Relaxed structures from a DFT study of the etch step *TaOCl + *Cl → TaOCl2(g) (the Ta is an adatom, and takes Cl from the terrace) on Ta(110) with 4.9 Cl per nm² on its terrace

They can include metastable forms and reference structures, such as a clean host or a free molecule. Learned potentials proposed many of the starting structures, and made any amorphous part.

A slab (Cl7OTa65), relaxed in r2SCAN+rVV10 with the first 32 atoms held:
73
Lattice="11.4097 0 0 -3.8032 10.7572 0 0 0 25" pbc="T T F"
Ta 0.951 1.345 6
Ta 3.803 1.345 6
Ta 6.656 1.345 6
Ta 9.508 1.345 6
Ta 0 4.034 6
Ta 2.852 4.034 6
Ta 5.705 4.034 6
Ta 8.557 4.034 6
Ta -0.951 6.723 6
Ta 1.902 6.723 6
Ta 4.754 6.723 6
Ta 7.606 6.723 6
Ta -1.902 9.412 6
Ta 0.951 9.412 6
Ta 3.803 9.412 6
Ta 6.656 9.412 6
Ta 0 0 8.329
Ta 2.852 0 8.329
Ta 5.705 0 8.329
Ta 8.557 0 8.329
Ta -0.951 2.689 8.329
Ta 1.902 2.689 8.329
Ta 4.754 2.689 8.329
Ta 7.606 2.689 8.329
Ta -1.902 5.379 8.329
Ta 0.951 5.379 8.329
Ta 3.803 5.379 8.329
Ta 6.656 5.379 8.329
Ta -2.852 8.068 8.329
Ta 0 8.068 8.329
Ta 2.852 8.068 8.329
Ta 5.705 8.068 8.329
Ta 0.941 1.341 10.643
Ta 3.769 1.336 10.583
Ta 9.523 1.349 10.626
Ta 2.849 4.045 10.633
Ta 5.703 4.049 10.571
Ta 8.575 4.017 10.607
Ta 1.882 6.728 10.624
Ta 4.743 6.732 10.631
Ta 7.609 6.717 10.626
Ta 3.792 9.402 10.641
Ta 6.672 1.337 10.652
Ta 0.009 4.063 10.663
Ta -0.948 6.718 10.664
Ta -1.895 9.403 10.665
Ta 0.97 9.43 10.665
Ta 6.643 9.407 10.717
Ta 4.623 2.672 12.745
Ta 8.583 0.003 12.864
Ta 2.82 0.097 12.897
Ta 1.868 2.685 12.898
Ta 7.597 2.707 12.946
Ta 9.455 5.292 12.925
Ta 6.669 5.366 12.856
Ta 2.803 8.012 12.892
Ta 8.57 8.004 12.94
Ta -0.924 2.721 12.979
Ta 3.814 5.412 13.028
Ta 0.958 5.483 12.976
Ta 5.695 8.027 13.017
Ta 0.062 8.14 12.985
Ta -3.76 10.748 13.019
Ta 5.776 0.108 13.076
O 6.102 2.063 14.287
Cl 9.715 1.192 14.823
Cl 0.599 3.758 14.841
Cl -1.236 6.859 14.772
Cl 3.691 9.427 14.772
Ta 5.572 3.929 14.854
Cl 7.266 8.955 14.856
Cl 0.292 9.929 14.867
Cl 3.881 5.32 15.748

A slab (Cl7OTa65), relaxed in r2SCAN+rVV10 with the first 32 atoms held:
73
Lattice="11.4097 0 0 -3.8032 10.7572 0 0 0 25" pbc="T T F"
Ta 0.951 1.345 6
Ta 3.803 1.345 6
Ta 6.656 1.345 6
Ta 9.508 1.345 6
Ta 0 4.034 6
Ta 2.852 4.034 6
Ta 5.705 4.034 6
Ta 8.557 4.034 6
Ta -0.951 6.723 6
Ta 1.902 6.723 6
Ta 4.754 6.723 6
Ta 7.606 6.723 6
Ta -1.902 9.412 6
Ta 0.951 9.412 6
Ta 3.803 9.412 6
Ta 6.656 9.412 6
Ta 0 0 8.329
Ta 2.852 0 8.329
Ta 5.705 0 8.329
Ta 8.557 0 8.329
Ta -0.951 2.689 8.329
Ta 1.902 2.689 8.329
Ta 4.754 2.689 8.329
Ta 7.606 2.689 8.329
Ta -1.902 5.379 8.329
Ta 0.951 5.379 8.329
Ta 3.803 5.379 8.329
Ta 6.656 5.379 8.329
Ta -2.852 8.068 8.329
Ta 0 8.068 8.329
Ta 2.852 8.068 8.329
Ta 5.705 8.068 8.329
Ta 0.95 1.31 10.595
Ta 6.681 1.346 10.625
Ta 3.854 1.352 10.598
Ta 0.003 4.028 10.646
Ta 2.866 4.044 10.565
Ta 5.699 3.985 10.597
Ta 1.896 6.729 10.634
Ta 4.751 6.713 10.645
Ta 7.582 6.695 10.645
Ta -1.88 9.425 10.638
Ta 3.794 9.414 10.637
Ta 9.514 1.376 10.653
Ta 8.562 4.034 10.696
Ta -0.972 6.731 10.696
Ta 0.958 9.408 10.681
Ta 6.655 9.408 10.714
Ta 1.976 2.566 12.721
Ta 8.548 0.034 12.85
Ta 8.535 8.08 12.84
Ta 2.942 0.046 12.875
Ta 6.555 5.272 12.868
Ta 3.782 5.395 12.887
Ta 2.858 8.036 12.886
Ta 0.041 0.044 12.992
Ta 5.779 0.035 12.958
Ta 7.625 2.632 12.99
Ta -0.796 2.716 13.006
Ta 0.973 5.358 12.957
Ta 5.644 8.022 13.012
Ta 4.81 2.672 13.088
Ta 9.429 5.446 13.056
Ta -0.056 8.086 13.054
O 0.845 3.666 14.236
Cl 7.549 6.66 14.729
Cl 1.581 9.117 14.828
Cl -1.943 9.519 14.754
Cl 6.028 9.85 14.812
Cl 9.065 3.551 14.867
Ta 2.755 3.853 14.859
Cl -0.37 6.33 14.899
Cl 4.667 2.789 15.776

A slab (Cl7OTa65), relaxed in r2SCAN+rVV10 with the first 32 atoms held:
73
Lattice="11.4097 0 0 -3.8032 10.7572 0 0 0 25" pbc="T T F"
Ta 0.951 1.345 6
Ta 3.803 1.345 6
Ta 6.656 1.345 6
Ta 9.508 1.345 6
Ta 0 4.034 6
Ta 2.852 4.034 6
Ta 5.705 4.034 6
Ta 8.557 4.034 6
Ta -0.951 6.723 6
Ta 1.902 6.723 6
Ta 4.754 6.723 6
Ta 7.606 6.723 6
Ta -1.902 9.412 6
Ta 0.951 9.412 6
Ta 3.803 9.412 6
Ta 6.656 9.412 6
Ta 0 0 8.329
Ta 2.852 0 8.329
Ta 5.705 0 8.329
Ta 8.557 0 8.329
Ta -0.951 2.689 8.329
Ta 1.902 2.689 8.329
Ta 4.754 2.689 8.329
Ta 7.606 2.689 8.329
Ta -1.902 5.379 8.329
Ta 0.951 5.379 8.329
Ta 3.803 5.379 8.329
Ta 6.656 5.379 8.329
Ta -2.852 8.068 8.329
Ta 0 8.068 8.329
Ta 2.852 8.068 8.329
Ta 5.705 8.068 8.329
Ta 0.944 1.334 10.645
Ta 6.647 1.349 10.601
Ta 2.83 3.994 10.613
Ta 5.701 4.036 10.645
Ta -0.947 6.719 10.585
Ta 4.745 6.712 10.588
Ta 7.612 6.707 10.633
Ta 3.782 9.427 10.613
Ta 6.689 9.458 10.586
Ta 3.806 1.33 10.676
Ta 9.488 1.359 10.68
Ta -0.021 4.038 10.681
Ta 8.559 4.024 10.684
Ta 1.904 6.736 10.668
Ta -1.885 9.4 10.682
Ta 0.95 9.419 10.682
Ta 5.773 8.165 12.701
Ta 3.824 5.315 12.832
Ta 5.769 0.055 12.915
Ta 7.535 2.614 12.911
Ta 4.768 2.688 12.944
Ta -1.873 5.464 12.872
Ta -0.051 7.972 12.856
Ta 0.003 0.028 12.985
Ta 1.874 2.648 12.952
Ta 10.447 2.694 13.037
Ta 0.901 5.39 12.954
Ta 6.572 5.4 13.002
Ta 2.924 8.086 12.977
Ta 8.545 8.055 12.983
Ta 4.696 10.753 12.97
Ta -0.966 10.743 13.063
O 3.268 6.595 14.446
Cl 8.334 4.216 14.724
Cl 0.945 9.351 14.736
Cl 9.912 0.961 14.859
Cl 3.368 1.775 14.853
Cl 0.549 3.753 14.863
Ta 5.112 6.957 14.896
Cl -2.484 9.705 14.879
Cl 6.331 7.306 16.835

A slab (Cl5Ta64), relaxed in r2SCAN+rVV10 with the first 32 atoms held:
69
Lattice="11.4097 0 0 -3.8032 10.7572 0 0 0 25" pbc="T T F"
Ta 0.951 1.345 6
Ta 3.803 1.345 6
Ta 6.656 1.345 6
Ta 9.508 1.345 6
Ta 0 4.034 6
Ta 2.852 4.034 6
Ta 5.705 4.034 6
Ta 8.557 4.034 6
Ta -0.951 6.723 6
Ta 1.902 6.723 6
Ta 4.754 6.723 6
Ta 7.606 6.723 6
Ta -1.902 9.412 6
Ta 0.951 9.412 6
Ta 3.803 9.412 6
Ta 6.656 9.412 6
Ta 0 0 8.329
Ta 2.852 0 8.329
Ta 5.705 0 8.329
Ta 8.557 0 8.329
Ta -0.951 2.689 8.329
Ta 1.902 2.689 8.329
Ta 4.754 2.689 8.329
Ta 7.606 2.689 8.329
Ta -1.902 5.379 8.329
Ta 0.951 5.379 8.329
Ta 3.803 5.379 8.329
Ta 6.656 5.379 8.329
Ta -2.852 8.068 8.329
Ta 0 8.068 8.329
Ta 2.852 8.068 8.329
Ta 5.705 8.068 8.329
Ta 6.665 1.365 10.61
Ta 2.847 4.024 10.64
Ta 5.704 4.041 10.627
Ta -0.967 6.707 10.609
Ta 1.91 6.737 10.63
Ta 4.757 6.721 10.598
Ta 7.599 6.722 10.628
Ta 3.792 9.399 10.629
Ta 6.663 9.422 10.641
Ta 3.808 1.336 10.696
Ta 9.499 1.34 10.658
Ta 0.942 1.35 10.657
Ta 0.003 4.045 10.659
Ta 8.557 4.034 10.652
Ta -1.892 9.411 10.697
Ta 0.944 9.418 10.668
Ta 3.828 5.414 12.821
Ta 5.678 8.03 12.823
Ta 5.808 0.061 12.874
Ta 7.548 2.71 12.88
Ta 1 5.424 12.915
Ta 6.669 5.368 12.87
Ta 9.467 5.43 12.876
Ta -0.025 7.952 12.871
Ta 2.875 8.049 12.905
Ta 4.729 10.695 12.913
Ta 11.384 0.019 12.952
Ta 1.877 2.706 12.953
Ta 4.776 2.72 12.951
Ta 10.438 2.708 12.961
Ta 8.533 8.041 12.953
Ta 2.851 0 13.059
Cl 0.919 9.433 14.695
Cl 9.798 1.057 14.793
Cl 0.376 3.854 14.797
Cl 3.326 1.815 14.852
Cl -2.506 9.711 14.852

A slab (Cl5Ta64), relaxed in r2SCAN+rVV10 with the first 32 atoms held:
69
Lattice="11.4097 0 0 -3.8032 10.7572 0 0 0 25" pbc="T T F"
Ta 0.951 1.345 6
Ta 3.803 1.345 6
Ta 6.656 1.345 6
Ta 9.508 1.345 6
Ta 0 4.034 6
Ta 2.852 4.034 6
Ta 5.705 4.034 6
Ta 8.557 4.034 6
Ta -0.951 6.723 6
Ta 1.902 6.723 6
Ta 4.754 6.723 6
Ta 7.606 6.723 6
Ta -1.902 9.412 6
Ta 0.951 9.412 6
Ta 3.803 9.412 6
Ta 6.656 9.412 6
Ta 0 0 8.329
Ta 2.852 0 8.329
Ta 5.705 0 8.329
Ta 8.557 0 8.329
Ta -0.951 2.689 8.329
Ta 1.902 2.689 8.329
Ta 4.754 2.689 8.329
Ta 7.606 2.689 8.329
Ta -1.902 5.379 8.329
Ta 0.951 5.379 8.329
Ta 3.803 5.379 8.329
Ta 6.656 5.379 8.329
Ta -2.852 8.068 8.329
Ta 0 8.068 8.329
Ta 2.852 8.068 8.329
Ta 5.705 8.068 8.329
Ta 9.516 1.346 10.627
Ta 3.799 1.35 10.629
Ta 0.001 4.035 10.639
Ta 2.847 4.038 10.611
Ta 5.698 4.036 10.629
Ta 8.549 4.032 10.612
Ta 1.901 6.722 10.639
Ta 7.614 6.722 10.642
Ta -1.898 9.405 10.642
Ta 0.95 9.421 10.612
Ta 3.805 9.404 10.627
Ta 6.657 1.344 10.7
Ta 0.953 1.351 10.684
Ta -0.945 6.719 10.687
Ta 4.749 6.719 10.683
Ta 6.657 9.412 10.656
Ta 8.555 0.001 12.762
Ta 0.957 5.375 12.838
Ta 6.667 5.368 12.796
Ta -0.938 10.751 12.796
Ta 4.704 2.725 12.894
Ta 10.426 2.695 12.904
Ta 9.452 5.283 12.938
Ta 2.837 8.097 12.903
Ta 0.071 8.153 12.938
Ta 1.952 2.784 12.958
Ta 7.657 2.771 12.963
Ta 3.732 5.3 12.958
Ta -2.835 8.055 12.968
Ta 5.732 8.113 13.031
Ta 1.841 10.682 12.963
Ta 7.572 10.716 13.032
Cl -1.152 6.865 14.737
Cl 6.253 1.629 14.752
Cl 0.59 1.677 14.791
Cl 4.32 6.952 14.792
Cl 7.239 9 14.928

A slab (Cl5Ta64), relaxed in r2SCAN+rVV10 with the first 32 atoms held:
69
Lattice="11.4097 0 0 -3.8032 10.7572 0 0 0 25" pbc="T T F"
Ta 0.951 1.345 6
Ta 3.803 1.345 6
Ta 6.656 1.345 6
Ta 9.508 1.345 6
Ta 0 4.034 6
Ta 2.852 4.034 6
Ta 5.705 4.034 6
Ta 8.557 4.034 6
Ta -0.951 6.723 6
Ta 1.902 6.723 6
Ta 4.754 6.723 6
Ta 7.606 6.723 6
Ta -1.902 9.412 6
Ta 0.951 9.412 6
Ta 3.803 9.412 6
Ta 6.656 9.412 6
Ta 0 0 8.329
Ta 2.852 0 8.329
Ta 5.705 0 8.329
Ta 8.557 0 8.329
Ta -0.951 2.689 8.329
Ta 1.902 2.689 8.329
Ta 4.754 2.689 8.329
Ta 7.606 2.689 8.329
Ta -1.902 5.379 8.329
Ta 0.951 5.379 8.329
Ta 3.803 5.379 8.329
Ta 6.656 5.379 8.329
Ta -2.852 8.068 8.329
Ta 0 8.068 8.329
Ta 2.852 8.068 8.329
Ta 5.705 8.068 8.329
Ta 3.803 1.344 10.642
Ta 6.653 1.334 10.602
Ta 0.955 1.354 10.604
Ta -0.013 4.017 10.609
Ta 5.725 4.029 10.629
Ta -0.937 6.734 10.617
Ta 4.742 6.71 10.617
Ta -1.919 9.416 10.629
Ta 3.819 9.428 10.61
Ta 9.511 1.344 10.661
Ta 2.854 4.043 10.711
Ta 8.561 4.032 10.671
Ta 1.902 6.722 10.666
Ta 7.608 6.722 10.651
Ta 0.951 9.402 10.711
Ta 6.655 9.412 10.671
Ta 0.048 0.121 12.925
Ta 7.562 2.562 12.923
Ta -0.931 2.714 12.906
Ta 4.822 2.692 12.864
Ta 0.851 5.315 12.861
Ta 6.65 5.355 12.871
Ta -1.861 5.491 12.924
Ta 5.67 7.951 12.923
Ta -2.839 8.086 12.886
Ta 2.959 8.126 12.864
Ta -1.012 10.749 12.862
Ta 4.738 10.731 12.889
Ta 5.763 0.061 12.965
Ta 1.845 2.625 12.968
Ta 3.87 5.427 12.994
Ta -0.064 8.017 12.996
Cl 8.61 3.988 14.703
Cl 1.903 6.719 14.687
Cl 6.792 9.325 14.704
Cl 3.352 3.591 14.774
Cl 0.457 9.851 14.774

A slab (Cl7OTa65), relaxed in r2SCAN+rVV10 with the first 32 atoms held:
73
Lattice="11.4097 0 0 -3.8032 10.7572 0 0 0 25" pbc="T T F"
Ta 0.951 1.345 6
Ta 3.803 1.345 6
Ta 6.656 1.345 6
Ta 9.508 1.345 6
Ta 0 4.034 6
Ta 2.852 4.034 6
Ta 5.705 4.034 6
Ta 8.557 4.034 6
Ta -0.951 6.723 6
Ta 1.902 6.723 6
Ta 4.754 6.723 6
Ta 7.606 6.723 6
Ta -1.902 9.412 6
Ta 0.951 9.412 6
Ta 3.803 9.412 6
Ta 6.656 9.412 6
Ta 0 0 8.329
Ta 2.852 0 8.329
Ta 5.705 0 8.329
Ta 8.557 0 8.329
Ta -0.951 2.689 8.329
Ta 1.902 2.689 8.329
Ta 4.754 2.689 8.329
Ta 7.606 2.689 8.329
Ta -1.902 5.379 8.329
Ta 0.951 5.379 8.329
Ta 3.803 5.379 8.329
Ta 6.656 5.379 8.329
Ta -2.852 8.068 8.329
Ta 0 8.068 8.329
Ta 2.852 8.068 8.329
Ta 5.705 8.068 8.329
Ta 3.827 1.33 10.625
Ta 6.658 1.311 10.607
Ta 0.967 1.361 10.637
Ta 2.849 4.003 10.571
Ta -0.959 6.73 10.598
Ta 1.903 6.723 10.634
Ta 4.774 6.74 10.567
Ta 3.789 9.399 10.649
Ta 9.503 1.356 10.695
Ta -0.023 4.036 10.654
Ta 5.724 4.005 10.651
Ta 8.564 4.032 10.668
Ta 7.599 6.711 10.672
Ta -1.876 9.433 10.681
Ta 0.957 9.4 10.677
Ta 6.661 9.435 10.659
Ta 3.957 5.379 12.711
Ta 0.052 0.064 12.944
Ta 7.559 2.59 12.873
Ta 1.938 2.664 12.901
Ta 0.966 5.418 12.948
Ta -1.869 5.483 12.877
Ta -0.087 7.986 12.87
Ta 5.612 8.049 12.863
Ta 1.99 10.739 12.941
Ta 2.913 0.07 12.972
Ta -0.955 2.732 13.035
Ta 6.685 5.343 12.994
Ta 2.854 7.944 13.022
Ta -2.858 8.08 12.991
Ta 4.751 10.702 12.951
Ta 4.788 2.612 13.055
O 2.51 6.052 14.234
Cl 8.542 4.046 14.73
Cl 9.964 0.887 14.838
Cl 6.974 7.156 14.817
Cl 1.212 9.101 14.775
Cl -2.301 9.802 14.826
Ta 3.111 4.17 14.872
Cl 0.622 3.71 15.023
Cl 4.865 2.896 15.774

A slab (Cl7OTa65), relaxed in r2SCAN+rVV10 with the first 32 atoms held:
73
Lattice="11.4097 0 0 -3.8032 10.7572 0 0 0 25" pbc="T T F"
Ta 0.951 1.345 6
Ta 3.803 1.345 6
Ta 6.656 1.345 6
Ta 9.508 1.345 6
Ta 0 4.034 6
Ta 2.852 4.034 6
Ta 5.705 4.034 6
Ta 8.557 4.034 6
Ta -0.951 6.723 6
Ta 1.902 6.723 6
Ta 4.754 6.723 6
Ta 7.606 6.723 6
Ta -1.902 9.412 6
Ta 0.951 9.412 6
Ta 3.803 9.412 6
Ta 6.656 9.412 6
Ta 0 0 8.329
Ta 2.852 0 8.329
Ta 5.705 0 8.329
Ta 8.557 0 8.329
Ta -0.951 2.689 8.329
Ta 1.902 2.689 8.329
Ta 4.754 2.689 8.329
Ta 7.606 2.689 8.329
Ta -1.902 5.379 8.329
Ta 0.951 5.379 8.329
Ta 3.803 5.379 8.329
Ta 6.656 5.379 8.329
Ta -2.852 8.068 8.329
Ta 0 8.068 8.329
Ta 2.852 8.068 8.329
Ta 5.705 8.068 8.329
Ta 3.798 1.319 10.579
Ta 6.685 1.333 10.644
Ta 9.532 1.345 10.604
Ta 2.841 4.032 10.632
Ta 5.721 4.035 10.574
Ta 8.572 4.023 10.637
Ta 1.901 6.737 10.591
Ta 7.592 6.714 10.629
Ta 6.649 9.414 10.636
Ta 0.951 1.363 10.699
Ta 0.004 4.03 10.669
Ta -0.964 6.701 10.683
Ta 4.75 6.741 10.665
Ta -1.906 9.422 10.658
Ta 0.966 9.418 10.676
Ta 3.812 9.405 10.671
Ta 4.802 2.542 12.735
Ta 0.999 5.481 12.832
Ta 8.674 0.038 12.903
Ta 2.91 0.08 12.944
Ta 10.438 2.622 12.903
Ta 6.692 5.365 12.886
Ta 2.771 7.987 12.886
Ta 8.464 8.074 12.865
Ta 7.664 2.674 13.036
Ta 3.758 5.328 12.956
Ta 9.476 5.315 12.998
Ta -0.01 8.069 12.999
Ta 5.718 8.102 12.958
Ta -3.788 10.73 12.962
Ta 1.957 10.734 13
Ta 2.015 2.789 13.068
O 3.716 3.676 14.285
Cl 0.053 4.086 14.736
Cl 3.77 9.432 14.739
Cl 1.43 0.948 14.847
Cl -1.605 7.126 14.807
Ta 5.698 3.783 14.876
Cl 0.435 9.803 14.85
Cl 5.249 6.303 14.955
Cl 7.486 2.562 15.778

A slab (Cl7OTa65), relaxed in r2SCAN+rVV10 with the first 32 atoms held:
73
Lattice="11.4097 0 0 -3.8032 10.7572 0 0 0 25" pbc="T T F"
Ta 0.951 1.345 6
Ta 3.803 1.345 6
Ta 6.656 1.345 6
Ta 9.508 1.345 6
Ta 0 4.034 6
Ta 2.852 4.034 6
Ta 5.705 4.034 6
Ta 8.557 4.034 6
Ta -0.951 6.723 6
Ta 1.902 6.723 6
Ta 4.754 6.723 6
Ta 7.606 6.723 6
Ta -1.902 9.412 6
Ta 0.951 9.412 6
Ta 3.803 9.412 6
Ta 6.656 9.412 6
Ta 0 0 8.329
Ta 2.852 0 8.329
Ta 5.705 0 8.329
Ta 8.557 0 8.329
Ta -0.951 2.689 8.329
Ta 1.902 2.689 8.329
Ta 4.754 2.689 8.329
Ta 7.606 2.689 8.329
Ta -1.902 5.379 8.329
Ta 0.951 5.379 8.329
Ta 3.803 5.379 8.329
Ta 6.656 5.379 8.329
Ta -2.852 8.068 8.329
Ta 0 8.068 8.329
Ta 2.852 8.068 8.329
Ta 5.705 8.068 8.329
Ta 0.953 1.349 10.599
Ta 3.812 1.322 10.622
Ta 6.659 1.338 10.582
Ta -0.01 4.036 10.645
Ta 2.845 4.039 10.604
Ta 5.707 4.04 10.641
Ta -0.969 6.717 10.612
Ta 4.742 6.76 10.577
Ta 3.792 9.417 10.616
Ta 9.52 1.369 10.693
Ta 8.548 4.028 10.667
Ta 1.879 6.728 10.67
Ta 7.6 6.703 10.699
Ta -1.88 9.412 10.707
Ta 0.946 9.419 10.666
Ta 6.662 9.426 10.683
Ta 1.888 2.639 12.838
Ta 3.754 5.555 12.765
Ta 5.781 0.092 12.919
Ta 7.551 2.595 12.853
Ta 4.756 2.719 12.89
Ta -1.861 5.419 12.88
Ta -0.062 7.97 12.874
Ta 5.572 8.054 12.889
Ta 2.823 8.159 12.905
Ta 4.745 10.709 12.923
Ta 2.921 0.017 13.012
Ta 0.083 0.101 12.961
Ta -0.916 2.734 12.998
Ta 6.599 5.315 13.05
Ta 8.544 8.032 13.023
Ta 0.951 5.329 13.159
O 4.718 4.314 14.282
Cl 8.341 4.115 14.737
Cl 1.068 9.304 14.724
Cl 9.923 0.96 14.797
Cl 6.887 7.18 14.846
Cl -2.383 9.788 14.844
Ta 2.935 3.906 14.995
Cl 1.061 5.309 15.67
Cl 2.979 2.647 16.947
